{"compound": "lithium metatantalate", "space_group": "#161", "system": "LiNbO3-type structure, in compression along [2-1-10], other stresses relaxed", "method": "r2SCAN meta-GGA", "bond distance r_Ta–O (bond stretched most by the load, compressive strain 10%) [angstrom]": 2.207, "bond distance r_Ta–O (bond stretched most by the load, compressive strain 12%) [angstrom]": 2.248, "bond distance r_Ta–O (bond stretched most by the load, compressive strain 14%) [angstrom]": 2.296, "bond distance r_Ta–O (bond stretched most by the load, compressive strain 15.4%) [angstrom]": 2.355, "bond distance r_Ta–O (bond stretched most by the load, compressive strain 16%) [angstrom]": 2.378, "bond distance r_Ta–O (bond stretched most by the load, compressive strain 17%) [angstrom]": 2.415}